{"compound": "thermal NiSi ALD (substrate: Ni/Si-terminated NiSi(111), pulse order: Ni(TMEDA)Cl2, SiH4, H2)", "system": "doses: 10 Pa for 2 s then 100 Pa for 10 s then 100 Pa for 10 s, with 5 s purges, tmeda: tetramethylethylenediamine", "method": "a mean-field microkinetic model on RPBE//rev-vdW-DF2 (worse than guessing on published processes)", "remark": "this model missed its lab check; growth from the precursor alone may be false; the model has no sink for the precursor's carbon, so any that stays limits growth; some by-products' volatility is assumed; the precursor may be bound too weakly, as this method favours another spin; self-limited growth, off the film's composition", "net number of Ni atoms deposited per unit area per cycle at 200 °C [atoms/nm²]": 0.35, "net number of Si atoms deposited per unit area per cycle at 200 °C [atoms/nm²]": 0.18, "net number of Ni atoms deposited per unit area per cycle at 300 °C [atoms/nm²]": 1.4, "net number of Si atoms deposited per unit area per cycle at 300 °C [atoms/nm²]": 0.72}
{"compound": "Ta (tantalum metal)", "space_group": "Im-3m, no. 229", "system": "N atoms randomly occupying interstitial sites, concentration of 6.0 per 100 host sites", "method": "GGA-PBEsol", "electronic density of states at the Fermi energy, N(E_F) [states/(eV atom)]": 1.0}